First-principles data

r2SCAN meta-GGA predicts that Cu at the Σ11 (113)[1-10] symmetric tilt grain boundary of fcc Al (one solute atom per 0.93 nm²) (remark: this method missed its lab check) has a minimum segregation energy over all sites, relative to a substitutional site in bulk Al (negative if bound) of -0.05 eV.